First-principles data

hexagonal gallium nitride, pair made of a F interstitial defect and B incorporated on the Ga sublattice (F_i–B_Ga), charge 0, spin 1/2, about Cs symmetry, nucleus: Ga with 4 N at 1.92 to 1.95 Å, 1.92 Å from the atom with the most spin by PBEsol on HSE06 geometries (remark: the isotropic part lacks core polarization) => isotropic hf interaction constant a of ⁶⁹Ga -28.9 MHz, ⁶⁹Ga anisotropic hyperfine parameter b (A∥ = a + 2b) 2.44 MHz